{"formula": "Al4Co3Rh", "sg": "#123", "xc": "r2SCAN", "remark": "doubtful: the cells may be in different spin or electronic states, so their differences needn't come from the stated change", "density of states within about 0.4 eV of the Fermi energy [states/eV per atom]": 0.425}
{"formula": "C2MoSiTi2", "sg": "#187", "xc": "r2SCAN", "cell parameter a [Å]": 3.071, "unit-cell parameter c [Å]": 17.46}
{"formula": "CoFeNi4", "sg": "#6", "xc": "BEEF-vdW", "net magnetization [μB per atom]": 1.1}
{"formula": "CuPt9Zn2", "sg": "#123", "case": "neutral platinum vacancy defect (Vac_Pt) (site 1 of 4), 48-atom cell", "xc": "HSE06", "density of states within about 0.4 eV of the Fermi energy [states/eV per atom]": 0.592}
{"formula": "CaCl2", "sg": "P42/mnm", "case": "(101) surface, 3.5 Å film", "xc": "PET-OMAD-S (machine-learned potential)", "surface energy per unit area [J/m2]": 0.3}
{"formula": "(11-20) calcium metagermanate surface", "sg": "#148", "case": "5.2 Å film", "xc": "vdW-DF3-opt2", "E_vac − E_CBM [eV]": 3.4}
{"formula": "SrLaIr2Ge4", "sg": "Amm2", "case": "(010) surface, 6.6 Å film", "xc": "r2SCAN", "surface energy per unit area [J/m2]": 1.2}
{"formula": "SSiTe", "sg": "#2", "case": "antimony-on-silicon substitution (Sb_Si), 1 in 12", "xc": "rev-vdW-DF2", "remark": "doubtful", "cell spin magnetic moment [μB]": 0.058, "maximum spin magnetic moment on a single atom [μB]": 0.009}
{"formula": "Pt2Au", "sg": "P-3m1", "case": "(0001) surface, 7.0 Å film", "xc": "HSE06", "theoretical VBM–CBM gap [eV]": 0.0}
{"formula": "Pt2RhSn4", "sg": "#166", "xc": "HSE06", "theoretical VBM–CBM gap [eV]": 0.0}
{"formula": "A15 Cr3Rh", "case": "yttrium-on-rhodium substitution (Y_Rh), 12.5% Y", "xc": "r2SCAN", "remark": "doubtful", "relative variation of the volume per atom [%]": 3.503}
{"formula": "(100) D022 MoNi3 surface", "case": "3.5 Å film", "xc": "r2SCAN", "density of states within about 0.2 eV of the Fermi energy [states/eV per atom]": 1.530}
{"formula": "Ir2BiO6", "sg": "P-31m", "xc": "HISS", "remark": "not the ground state; doubtful: this method may have relaxed the cell to another structure than the given one", "density of states within about 0.4 eV of the Fermi energy [states/eV per atom]": 0.128, "DOS spin polarization near E_F [%]": -51.16}
{"formula": "Sr2ZnS3", "sg": "Pnma", "case": "Cd substituting for Zn, 1 in 8", "xc": "HSE06", "theoretical maximum bandgap in the neighbourhood of the Fermi energy [eV]": 3.392, "theoretical E_LUMO − E_HOMO [eV]": 3.392}
{"formula": "CsS2Sc", "sg": "#160", "case": "nitrogen-on-sulfur substitution (N_S) (site 2 of 2), 1 in 14", "xc": "r2SCAN", "substitution energy E_sub [eV]": 3.8}
{"formula": "Bi4GeTe7", "sg": "#164", "case": "nickel-on-bismuth substitution (Ni_Bi) (site 2 of 2), 1 in 12", "xc": "MACE-MPA-0 (machine-learned potential)", "remark": "doubtful: it includes the strain energy of another functional's geometry", "substitution energy E_sub [eV]": 1.2}
{"formula": "AlAs4In3", "sg": "#166", "case": "tin-on-indium substitution (Sn_In) (site 2 of 2), 1 in 12", "xc": "r2SCAN", "cell parameter a [Å]": 3.943, "unit-cell parameter c [Å]": 38.86, "mean dopant–neighbour distance over the 6 closest atoms [Å]": 2.816, "relative variation of the volume per atom [%]": 0.129}
{"formula": "Co7NiRu4", "sg": "#156", "xc": "r2SCAN", "remark": "doubtful: it includes the strain energy of another functional's geometry", "ΔH_f [eV per atom]": 0.2}
{"formula": "(11-20) CuSbSn surface", "sg": "#156", "case": "8.1 Å film", "xc": "PBEsol", "mean nearest-neighbour distance [Å]": 2.596, "geometric slab thickness excluding atomic radii [Å]": 5.965, "minimum nearest-neighbour distance [Å]": 2.541}
{"formula": "CdMg2S4Zn", "sg": "#156", "xc": "HSE06", "theoretical maximum bandgap in the neighbourhood of the Fermi energy [eV]": 2.899, "theoretical E_LUMO − E_HOMO [eV]": 2.899}
{"formula": "BiHg5Te6", "sg": "#1", "case": "far pair", "xc": "PBEsol", "remark": "doubtful", "energy change ΔE on forming the pair from isolated defects [eV]": -0.553}
{"formula": "AuBa2Ga3Ge4", "sg": "#115", "case": "neutral gallium vacancy defect (Vac_Ga) (4-fold site), 30-atom cell, from the pure elements", "xc": "r2SCAN+SOC", "remark": "doubtful: it includes the strain energy of another functional's geometry", "E_form [eV]": 0.0}
{"formula": "La2YIn3Se4S2", "sg": "P-1", "xc": "HSE06", "theoretical VBM–CBM gap [eV]": 1.8}
{"formula": "Ge4Pd3", "sg": "#12", "xc": "r2SCAN", "density of states within about 0.4 eV of the Fermi energy [states/eV per atom]": 0.351}